{"formula": "copper (Cu)", "sg": "Fm-3m, No. 225", "case": "interstitial N paired with Ag substituting for Cu, 108-site supercell, 4.03 Å apart, sharing 1 host neighbour, N beside 6 Cu", "xc": "r2SCAN", "shortest N-Cu distance [Å]": 1.91}